Computed values

Task: estimate the HSE06 result for Ba2IrNZn in P4/mmm (uniaxially strained by -2% along [110]).
Answer: cell volume per atom 25 Å³/atom